{"formula": "N2H4* → NH2NH* + H* on Ru(10-15) with 1.2 2,3-dimethylbutadiene molecules per nm² preadsorbed", "case": "1.69 nm² cell, dmbd: 2,3-dimethylbutadiene", "xc": "r²SCAN+rVV10//rev-vdW-DF2", "remark": "the same calculation in rev-vdW-DF2 missed its lab check on clean surfaces' barriers", "activation energy (E_a) relative to the adsorbed reactant state [eV]": 0.68, "E_TS − E(separately adsorbed products) [eV]": 1.29}
{"formula": "the reaction CH3CH* → CH2CH* + H* on Ir(100)", "xc": "optB88-vdW//rev-vdW-DF2", "remark": "the same calculation in rev-vdW-DF2 missed its lab check", "activation energy (E_a) relative to the adsorbed reactant state [eV]": 0.65}
{"formula": "the reaction Rh(CH2CHCH2)3* → Rh(CH2CHCH2)2* + CH2CHCH2* on Rh(111) precovered with 7.6 CO per nm²", "case": "1.57 nm² cell", "xc": "rev-vdW-DF2", "remark": "this method missed its lab check on clean surfaces' barriers; an adsorbed state may be short-lived; the path may rise further; only an estimate, as no saddle converged", "activation energy (E_a) relative to the adsorbed reactant state [eV]": 0.35}
{"formula": "dissociation of adsorbed CH2NH2 into adsorbed CH2 and NH2 on the Al-terminated Ni2Al3(10-11) surface", "xc": "r²SCAN+rVV10//rev-vdW-DF2", "remark": "the same calculation in rev-vdW-DF2 missed its lab check", "activation energy (E_a) relative to the adsorbed reactant state [eV]": 1.51}
{"formula": "the reaction cyclo[CH(SiI3)CHCHCHCH]* → (Cp)* + SiI3* on Si/Ti-terminated C54-TiSi2(131) (axes a < b < c)", "xc": "r²SCAN+rVV10//rev-vdW-DF2", "remark": "the same calculation in rev-vdW-DF2 missed its lab check; it probably has a faster way to split", "activation energy (E_a) relative to the adsorbed reactant state [eV]": 0.20, "E_TS relative to the gas-phase reactant [eV]": -2.09}
{"formula": "elementary step H2O* → OH* + H* over Mo(321) in the presence of 1.2 adsorbed PhEt molecules per nm²", "case": "1.67 nm² cell, PhEt: ethylbenzene", "xc": "r²SCAN+rVV10//rev-vdW-DF2", "remark": "the same calculation in rev-vdW-DF2 missed its lab check on clean surfaces' barriers", "activation energy (E_a) relative to the adsorbed reactant state [eV]": 0.44, "E_TS − E(separately adsorbed products) [eV]": 2.39}
{"formula": "reaction Al(N(CH3)2)(dmap)* → Al(N(CH3)2)* + dmap* on Al-terminated NiAl(100)", "case": "dmap: 1-dimethylamino-2-propoxide", "xc": "optB88-vdW//rev-vdW-DF2", "remark": "the same calculation in rev-vdW-DF2 missed its lab check; only an estimate, as no saddle converged", "activation energy (E_a) relative to the adsorbed reactant state [eV]": 1.01}
{"formula": "reaction AlH2(Me-amd)* → AlH(Me-amd)* + H* on Al/Cu-terminated η2-CuAl(001) (axes b < c < a)", "case": "Me-amd: N,N'-dimethylacetamidinate", "xc": "r²SCAN+rVV10//rev-vdW-DF2", "remark": "the same calculation in rev-vdW-DF2 missed its lab check; the barrier may be too low, as DFT didn't follow the whole path", "activation energy (E_a) relative to the adsorbed reactant state [eV]": 0.57, "E_TS relative to the gas-phase reactant [eV]": -1.99}
{"formula": "SiH2Cl2* dissociating to SiHCl2* + H* on Co/Si-terminated CoSi(100) at 1.3 iPr-amd/nm²", "case": "1.56 nm² cell, iPr-amd: N,N'-diisopropylacetamidinate", "xc": "optB88-vdW//rev-vdW-DF2", "remark": "the same calculation in rev-vdW-DF2 missed its lab check on clean surfaces' barriers; it may split as it lands", "activation energy (E_a) relative to the adsorbed reactant state [eV]": 0.28}
{"formula": "reaction AlCl3* → AlCl2* + Cl* on Al-terminated θ-CuAl2(001) precovered with 1.1 iPr-amd per nm²", "case": "1.83 nm² cell, iPr-amd: N,N'-diisopropylacetamidinate", "xc": "r²SCAN+rVV10//rev-vdW-DF2", "remark": "the same calculation in rev-vdW-DF2 missed its lab check on clean surfaces' barriers", "activation energy (E_a) relative to the adsorbed reactant state [eV]": 0.42, "E_TS relative to the gas-phase reactant [eV]": -1.67}
{"formula": "the reaction Hf(NH2)Cp2* → Hf(NH2)(Cp)* + (Cp)* on Hf/N-terminated HfN(100)", "xc": "rev-vdW-DF2", "remark": "this method missed its lab check", "activation energy (E_a) relative to the adsorbed reactant state [eV]": 0.07}